Calculations on a C atom (bonded to 3 H and N; one of 6 alike) of intact adsorbed HfCp(NMe2)3 on bare non-crystalline InGaZnO₄ (coverage 0.86 per nm²) with HSE06 ΔSCF on r2SCAN+rVV10 geometries (remark: not checked against measurements; one small patch, and a learned potential made the glass) yield a C 1s core-level shift relative to C bonded to 3 H and one N in gas-phase CpHf(NMe2)3 of 0.31 eV.